Crystal, Symmetry, System, Method, Result
C15 SrIr2, -, -3.6% strain applied along the [111] axis, PET-OMat-S (machine-learned potential), elastic strain energy 10.39 meV atom⁻¹; longitudinal stress in uniaxial tension (+) or compression (−) -4.871 GPa
BaAu5, P6/mmm, +1.5% strain applied along the [1-100] axis, PET-OMAD-S (machine-learned potential), elastic strain energy 1.102 meV atom⁻¹; longitudinal stress in uniaxial tension (+) or compression (−) 1.073 GPa
GeSi7, Pm, -2.4% strain applied along the [001] axis, PET-MAD-S 1.6 (machine-learned potential), elastic strain energy 5.322 meV atom⁻¹; longitudinal stress in uniaxial tension (+) or compression (−) -3.496 GPa
wurtzite GaN, P63mc, +3% shear strain between [1-100] and [0001], PBEsol, elastic strain energy 2.937 meV atom⁻¹; τ 2.762 GPa
NbMoSe4, -, "two-dimensional crystal, isotropic in-plane strain of +1.6%", PET-MAD-S 1.6 (machine-learned potential), elastic strain energy 5.591 meV atom⁻¹; average in-plane stress (tensile positive) 1.617 N/m
In6Ga2Te3Se5, Pm, +2% biaxial strain in the (001) plane, MACE-MPA-0+D3(BJ) (machine-learned potential), elastic strain energy 5.196 meV atom⁻¹; average in-plane stress (tensile positive) 1.314 GPa
TaNb3P4, Pm, "+1% uniaxial strain along [001], other dimensions held", PET-OMAD-S (machine-learned potential), elastic strain energy 1.117 meV atom⁻¹; longitudinal stress in uniaxial tension (+) or compression (−) 2.245 GPa
fluorite-type CoSi2, -, -1% strain applied along the [111] axis, SevenNet-0 (machine-learned potential), elastic strain energy 0.294 meV atom⁻¹; longitudinal stress in uniaxial tension (+) or compression (−) -0.790 GPa